DFT results

transition-state theory with Eckart tunneling on PBE0-D3(BJ)//ωB97X-D3(BJ) (ωB97X-V for some structures) run on gas-phase ligand exchange between WHF₅ and BH₃ to form WH₂F₄ and BH₂F (remark: not checked against measurements; overstated, as the saddle lies below the reactants) finished: log10 of the rate constant in cm³ molecule⁻¹ s⁻¹ (100 °C, high-pressure limit) = -9.2, log10 of the rate constant in cm³ molecule⁻¹ s⁻¹ (200 °C, high-pressure limit) = -9.2, log10 of the rate constant in cm³ molecule⁻¹ s⁻¹ (300 °C, high-pressure limit) = -9.3, log10 of the rate constant in cm³ molecule⁻¹ s⁻¹ (400 °C, high-pressure limit) = -9.7
PBE0-D3(BJ) on r2SCAN+rVV10 geometries run on borophosphosilicate glass with three B and two P to 14 Si (modelled as Si28B6P4O75), reaction P-O + H2S → P-SH + H-O of one molecule with one P-O bond, at one 1.58 Å bond picked for a low transition state, with the attacked P bonded to 4 O, and the leaving O to 1 P and 1 Si at an angle of 131° to the bond (remark: the glass is a bond-switching model; the highest of 2 saddles; a higher saddle may lie on the way) finished: theoretical gap of the cell at Γ (at the transition state) = 6.86 eV
DFT (r2SCAN) run on a-In-Zn-O (cation ratio In:Zn = 1:3), O atom (bonded to 3 In and 1 Zn at 1.97 to 2.36 Å), pristine structure from quench run 7 (remark: such values missed their lab check; a learned potential made the glass) finished: quadrupole coupling C_Q of ¹⁷O = 4.10 MHz, field-gradient asymmetry η = 0.38
r2SCAN-D4/SMD//B3LYP-D4 run on B-O bond cleavage in B(OH)₂-OSi(OH)₃ (a borosilicate glass cluster model) by F⁻ in aqueous solution, 4 extra explicit H2O, [etchant] = 1 M, associative pathway (remark: this method missed its lab check) finished: Gibbs energy barrier at 25 °C (largest rise from the reactants or any minimum reached first) = 58.7 kJ/mol, log10 of the Eyring rate per bond in s⁻¹ (25 °C, 1 mol/L of etchant) = 2.5
dielectric-dependent r2SCAN hybrid on r2SCAN geometries run on GaAs in F-43m, interstitial Ni at the As core of the perfect 60° dislocation, Burgers vector 1/2⟨110⟩, line along ⟨110⟩, glide plane (111), core structure: glide set, with a 5/7 ring and a single period, one defect per 16.0 Å of line (remark: the same calculation in r2SCAN missed its lab check in Si) finished: binding energy to the dislocation (positive if they attract, charge 0) = 1.23 eV
r2SCAN+rVV10 run on clean In-adatom InN(0001)-(2×2) surface, reaction Zn(C2H5)2(g) → ZnC2H5* + C2H5* (dissociative adsorption; ZnC2H5 goes to the In rest atom and C2H5 to the In adatom) at an adatom and the nearest rest atom (bare In and bare In), surface supercell of 1.30 nm² (remark: not checked against measurements) finished: reaction energy (from the separated reactants to the product) = -1.72 eV
HSE06 on r2SCAN geometries run on a-In-Ga-O (cation ratio In:Ga = 3:1), In atom (bonded to 6 O; 3.19 Å from the defect) at an O vacancy holding one H (charge -1; as H on metal; the missing O was bonded to 4 In; nearest metals In at 1.7 Å, In at 2.3 Å, In at 2.4 Å, In at 2.7 Å and In at 3.2 Å) (remark: such values missed their lab check, which had only other elements; a learned potential made the glass; it may ionize in a larger cell; metals trap two of the electrons, and in HSE06 such forms are almost never as stable as charge +1) finished: quadrupole coupling C_Q of ¹¹⁵In = -238 MHz
DFT (PBEsol) run on 2×1-reconstructed (100) face of silicon with each row consisting of identically oriented OH–Si–Si–H dimers, band of the Si-O stretch of O bonded to Mo and Si (mixed with the antisymmetric Mo-O stretch of O bonded to Mo and Si; the lower in wavenumber of 2 such; one mode per cell) at the reacting site after the step O-H* + O-MoO2Cl* → (O)2MoO2* + HCl (earlier: MoO2Cl2 binds at O-H and loses Cl as HCl), simulation cell of 1.2 nm² (remark: the product may have lower forms) finished: harmonic wavenumber = 742 cm-1
HSE06 ΔSCF run on a-HfO₂/a-Al₂O₃ stack, O atom (bonded to 3 Al at 1.79 to 1.89 Å; 7.6 Å from the defect's centre; 2.8 Å into the amorphous Al2O3 from the interface) at interstitial H (charge -1; 2.3 Å into the amorphous HfO2 from the interface) in a stack (remark: atoms' shifts narrowly missed their lab check; one small model of the interface) finished: core-level O 1s binding-energy shift (relative to the same atom without the defect) = -0.12 eV
HSE06//r2SCAN+rVV10 run on initially clean α-Al₂O₃(11̄02) surface with 8.2 O atoms per nm² each replaced by 2 F, reaction O(surface) + F2(g) → 2 F(surface) + 1/2 O2(g), cell area 1.22 nm² (remark: not checked against measurements; a rebuilt layer, which a real surface needn't reach) finished: mean reaction energy (from zero up to this coverage) = -5.19 eV
LAK on r2SCAN geometries run on amorphous InGaZnO4 (cooled at 3 K/ps), In atom (bonded to 4 O and 1 H; to 6 O without the defect; 2.03 Å from the defect) at an O vacancy with one H 3.6 Å away (charge -1; as H on metal; the missing O was bonded to 2 In and 1 Zn; the metals nearest to the vacant site are Zn at 1.4 Å, Ga at 1.5 Å, In at 2.4 Å, Zn at 2.9 Å and Zn at 3.5 Å) (remark: such values missed their lab check, which had only other elements; a learned potential made the glass; metals trap two of the electrons, and in HSE06 such forms are almost never as stable as charge +1) finished: quadrupole coupling C_Q of ¹¹⁵In = -150 MHz
ωB97X-D3(BJ) run on transition state of the gas-phase oxidative addition Rh(C2H4)Cp + SiHCl3 → RhH(SiCl3)(C2H4)Cp, via the spin-singlet route finished: Si-H distance (breaking bond) = 1.48 Å, Si-H Mayer bond order (breaking bond) = 0.88, Rh-Si distance (forming bond) = 3.11 Å, Rh-Si Mayer bond order (forming bond) = 0.09, Rh-H distance (forming bond) = 2.31 Å, Rh-H Mayer bond order (forming bond) = 0.07
r2SCAN-D4/SMD//B3LYP-D4 run on aqueous reaction Si(NH₂)₃-N(SiH₃)₂ + H₃PO₄ + H₃O⁺ (Si–N cleavage, silicon nitride cluster model), associative mechanism, 3 additional explicit waters, preformed etchant complex at 1 mol/L (remark: this method missed its lab check) finished: Gibbs energy of the fifth transition state relative to the separated reactants (3 H transfers, 25 °C) = -87.0 kJ/mol, Gibbs energy of the sixth transition state relative to the separated reactants (Si-N breaks, 25 °C) = -88.7 kJ/mol
LAK on r2SCAN geometries run on cubic SiC (3C, F-43m) with 3.12% of the carbon atoms replaced by sulfur (1.5×10²¹ cm⁻³), non-SOC calculation, ordered array of neutral impurities, host at its undoped r2SCAN lattice constants (remark: not checked against measurements) finished: dopant scattering potential for electrons (rms matrix element times cell volume, between states 1.44 Å⁻¹ apart and 0.00 eV from the band edge) = 140 eV Å³
DD-PBE0 run on interstitial O in amorphous In2O3, Fermi level at the conduction band minimum, against ½O2 (remark: a learned potential made the glass; not checked against measurements, and a related check on crystals missed) finished: standard deviation over sites of the formation energy (charge -2) = 0.32 eV
r2SCAN + T-matrix and Boltzmann transport run on zinc-blende AlP, zinc in an interstitial position (Znᵢ), q = +2, without phonon-carrier scattering (remark: this method missed its lab check on dopants that give free carriers; the defect's scattering is probably a little low) finished: threshold defect concentration (lowering the lattice thermal conductivity at 300 K by 10%) = 4.5e+18 cm⁻³, threshold defect concentration (lowering the lattice thermal conductivity at 300 K by 50%) = 6.2e+19 cm⁻³
ωB97X-D3(BJ) run on transition structure for forming Zn(C₂H₄)(C₂H₅) and CH₄ from Zn(C₂H₅)₂ and CH₃ by gas-phase abstraction, doublet pathway finished: C-H distance (breaking bond) = 1.29 Å, C-H Mayer bond order (breaking bond) = 0.58, C-H distance (forming bond) = 1.42 Å, C-H Mayer bond order (forming bond) = 0.48
ωB97M-V/SMD//B3LYP-D4 run on cleavage of the Si-N bond in Si(NH₂)₂(OH)-NHSiH₃, a cluster model of silicon nitride, by NH₂OH via its O atom, in water, 3 additional H2O treated explicitly, etchant at 1 mol dm⁻³, associative route as a second alternative to the lowest found (remark: this method missed its lab check; rough, as a constrained structure stands in for a saddle; ωB97M-V's Si-N barriers are far below those from measured etch rates) finished: Gibbs energy barrier at 25 °C (largest rise from the reactants or any minimum reached first) = 71.0 kJ/mol
r2SCAN+rVV10 run on fluorinated silicate glass (SiOF) containing 7 at.% F (Si₃₆F₈O₆₈ cell), reaction Si-O + HBr → Si-Br + H-O of one molecule with one Si-O bond, attack on Si bonded to 1 F and 3 O, at one 1.62 Å bond chosen for a low-energy TS, the leaving O linking 2 Si at 122° (remark: the glass is a bond-switching model; the attacked bond doesn't fully break) finished: zero-point correction to the reaction energy (from the free gas and the empty glass) = 0.13 eV
DFT (r2SCAN) run on a-In-Ga-O (cation ratio In:Ga = 2:1), In atom (bonded to 6 O; 3.77 Å from the defect) at an O vacancy (charge +2; the missing O was bonded to 2 In and 1 Ga; nearest metals Ga at 1.9 Å, In at 2.5 Å, In at 2.8 Å, In at 3.2 Å and In at 3.6 Å) (remark: such values missed their lab check, which had only other elements; a learned potential made the glass; includes a lasting rearrangement of the glass) finished: quadrupole coupling C_Q of ¹¹⁵In = -326 MHz, field-gradient asymmetry η = 0.24
ωB97M-V//r2SCAN+rVV10 run on Si₀.₅Ge₀.₅(100) terminated by Si(OH)–Ge(H) dimers, on alternate sides of the row, etch step (*GeH)(*Si)2Si(OH) + HF(g) → (*Si)2SiF(OH) + *GeH2 (HF breaking the Si-Ge dimer bond), initial-state d(Si–O) = 1.66 Å, d(Si–Si) = 2.35, 2.37 Å, d(Si–Ge) = 2.47 Å, 1.22 nm² surface cell (remark: not checked against measurements; one random arrangement of the alloy) finished: adsorption energy before reaction (negative if bound) = -0.65 eV, reaction energy (from the separated reactants to the product) = -1.61 eV
LAK on r2SCAN geometries run on amorphous In-Ga oxide (In:Ga = 1:5), O atom (bonded to 1 In and 2 Ga; 2.94 Å from the defect) at an O vacancy holding one H (charge +1; as H on metal; the missing O was bonded to 1 In and 2 Ga; nearest metals Ga at 1.6 Å, Ga at 2.0 Å, In at 2.5 Å, Ga at 3.3 Å and Ga at 3.6 Å) (remark: such values missed their lab check; a learned potential made the glass) finished: quadrupole coupling C_Q of ¹⁷O = 5.00 MHz
r2SCAN+rVV10 run on a bilayer of PtSSe (Se-Pt-S from the bottom) on PtS2 in AbC BcA stacking, sites lettered from the bottom, anions in capitals, strained to a common lattice (remark: not checked against measurements) finished: valence band maximum relative to the vacuum above (at 0.23 of the way from Γ to K) = -6.577 eV, share of the valence band maximum on layer 1 from the bottom = 16 %, share of the valence band maximum on layer 2 from the bottom = 84 %, conduction band minimum relative to the vacuum above (at 0.50 of the way from Γ to M) = -5.314 eV, share of the conduction band minimum on layer 1 from the bottom = 82 %, share of the conduction band minimum on layer 2 from the bottom = 18 %
transition-state theory on r2SCAN+rVV10 run on single V atom adsorbed on Cu(111) (remark: this method missed its lab check on barriers; only a scale, as the barrier is under 3 kT) finished: rate per path of hopping in the easiest direction (25 °C) = 4.2e+11 s⁻¹, rate per path of hopping in the easiest direction (100 °C) = 5.7e+11 s⁻¹, rate per path of hopping in the easiest direction (250 °C) = 7.9e+11 s⁻¹, rate per path of hopping in the easiest direction (400 °C) = 9.4e+11 s⁻¹
rev-vdW-DF2 run on Ru substituting for one Si atom at a depth of 2.6 Å in Si/Ti-terminated Ti₅Si₃(0001) (remark: run without spin, though it may be magnetic) finished: height of Ru above the clean surface's top atoms = -2.47 Å, displacement of Ru from the lattice site = 0.16 Å, distance from Ru to the nearest Ti = 2.50 Å, distance from Ru to the nearest Si = 2.69 Å, Bader charge of Ru = -1.75 e, largest displacement of a host atom = 0.23 Å
r2SCAN+rVV10 run on a single Sn adatom at a B step (with a triangular microfacet) of Ti(0001) (remark: the adatom is metastable, as it's lower once it enters or rearranges the surface) finished: energy at the step's foot relative to the terrace = -0.722 eV
DFT (r2SCAN) run on ordered Hf₀.₅Zr₀.₅O₂ in Pc, complex of scandium replacing hafnium and nitrogen replacing oxygen (Sc(Hf)–N(O)), ferroelectric orthorhombic phase with alternating (001) planes of Hf and Zr, q = 0, at the O site neighboring 2 Hf at 2.04–2.13 Å and 1 Zr at 2.17 Å finished: Bader charge of O (one atom 4.0 Å from the defect's centre) = -1.32 e, Bader charge of O (one atom 4.2 Å from the defect's centre) = -1.35 e, Bader charge of O (one atom 4.8 Å from the defect's centre) = -1.34 e
rev-vdW-DF2 run on dissociation of adsorbed TaF₅ into adsorbed TaF₄ and adsorbed F on the Si-terminated (101̄2) surface of TaSi₂ precovered with 15.7 F per nm², A = 1.53 nm² (remark: the layer has a lower arrangement that the search missed; the surface itself rearranges; counts from the reactant's rearranged layer; the search may have missed a lower arrangement of the layer; may include a further rebuilding of the surface) finished: Ta-F distance in the transition state (breaking bond) = 3.29 Å, magnitude of the transition state's imaginary frequency (rigid slab) = 19 cm-1, net Bader charge on the adsorbate in the transition state = -0.76 e, zero-point correction to the forward barrier = 0.00 eV
r2SCAN+rVV10 run on Gd-doped polar orthorhombic HfO₂ (Pca2₁) with Gd on 12.5% of cation sites and charge-compensating vacancies on 3.12% of O sites, -2% biaxial strain relative to the polar phase's (111) plane, lowest-energy orientation for this phase, one Hf₂₈Gd₄O₆₂ SQS cell finished: effective coordination number of Gd = 6.9, mean bond length of Gd = 2.309 Å, effective coordination number of Hf = 6.6, mean bond length of Hf = 2.117 Å, effective coordination number of O = 3.4, mean bond length of O = 2.130 Å
rev-vdW-DF2 run on reaction IrCl(CO)3* → IrCl(CO)2* + CO* on Si-terminated IrSi(011) (axes b < a < c) precovered with 7.6 CH3 per nm², A = 1.57 nm² (remark: this method missed its lab check on clean surfaces' barriers; the layer rearranges into a higher form than its reference, and a lower one may exist; any barrier to entering the layer is left out) finished: energy of the transition state relative to the gas-phase reactant = 0.24 eV
harmonic transition-state theory on RPBE//rev-vdW-DF2 run on reaction Si2Cl6* → 2 SiCl3* on Si-terminated PtSi(011) (axes b < a < c) precovered with 3.8 CH3 per nm², A = 1.58 nm² (remark: the path may rise further; only an estimate, as no saddle converged; may be too fast, as any rise to the separated fragments isn't counted; further bonds break past the saddle) finished: log10 of the reaction probability per collision from the gas (300 °C, if the layer doesn't block it) = -19.7
r2SCAN+rVV10 run on initially bare Ge(100), with buckled dimers (p(2×2)), after adsorbing 7.8 I per nm², removal of one surface atom as GeI3(g), 1.28 nm² cell (remark: not checked against measurements; a rebuilt layer, which a real surface needn't reach; an upper bound) finished: removal energy (at the easiest site found, with any ligands taken from the surface) = 2.06 eV